1. OH-terminated amorphous SiO$_{2}$ (4.1 OH nm⁻²), band of the Si-O stretch of OH bonded to Si (one mode per cell) at the reacting site after the step O-H* + SiPh(OMe)3 → O-SiPh(OMe)2* + MeOH, slab model with a cell area of 1.5 nm²: rev-vdW-DF2 (remark: one small patch, and a learned potential made the glass; the product may have lower forms) mean length of the stretching bonds 1.619 Å